When I_Cl (4-fold site) in KCl₃ (P-1, No. 2) (1 in 24) is calculated with r2SCAN+D3(BJ)-ATM (remark: doubtful: it includes the strain energy of another functional's geometry), the energy of substitution is -0.46 eV.

When P_N (next to 6 Sc) in AlSc₆N₇ (R-3, No. 148) (1 in 14) is calculated with WC (remark: doubtful: it includes the strain energy of another functional's geometry), the energy of substitution is 3.81 eV.

We ran HSE06 on Pt_Cu (site 1 of 3) in Cu₉HfMg₂ (R-3m, No. 166) (1 in 36) and found that its energy of substitution is -1.34 eV.

We ran GGA-PBEsol on Si substituting for As (next to 2 Al and 2 In) in In2AlAs3 (C2221) (1 in 12) (remark: doubtful: it relaxed to a cell whose proportions differ from the given one's by over 8%) and found that its energy of substitution is 1.70 eV.

When Sc substituting for Y (16-fold site) in Y3Cu7Zn2 (C2/m) (1 in 9) is calculated with vdW-DF3-opt1 (remark: doubtful: it includes the strain energy of another functional's geometry), the energy of substitution is -0.07 eV.

When As_S (site 1 of 2) in Al₂Ag₂S₃Te (C2, No. 5) (1 in 12) is calculated with GGA-PBEsol, the energy of substitution is 2.00 eV.

We ran MS0 on P_N in WZrN (P4/nmm, No. 129) (1 in 8) (remark: doubtful: it includes the strain energy of another functional's geometry) and found that its energy of substitution is 1.62 eV.

We ran GGA-PBEsol on N_B (7-fold site) in NiB₄ (R-3m, No. 166) (1 in 52) and found that its energy of substitution is 1.11 eV.

When B_C in GaMo₂C MAX phase (P6₃/mmc, No. 194) (1 in 8) is calculated with HSE06, the energy of substitution is -0.58 eV.

When Ga_Si (next to 3 Co, 3 Mo, 1 Ru and 3 Si) in Co₂RuMo₃Si₃ (P3m1, No. 156) (1 in 12) is calculated with GGA-PBEsol, the energy of substitution is 0.65 eV.

When Ni_Co (site 2 of 2) in Co₃RuSi₈ (Fmmm, No. 69) (1 in 6) is calculated with HSE06 (remark: doubtful: it includes the strain energy of another functional's geometry), the energy of substitution is -0.64 eV.

When Pb_As in a sheet of AsP₃ (1 in 12) is calculated with GGA-PBEsol (remark: doubtful), the energy of substitution is 1.05 eV.